- AgCuAl (space group C2/m): PET-OMat-S (machine-learned potential) lowest optical phonon at the zone centre (negative if imaginary) 44.85 cm⁻¹
- Co2ZnSn (space group #123): DFT (PBEsol) lowest optical phonon at the zone centre (negative if imaginary) 146.8 cm⁻¹